{"compound": "LuAgOTe", "space_group": "P4/nmm", "method": "r²SCAN", "effective mass of electrons [mₑ]": 0.22}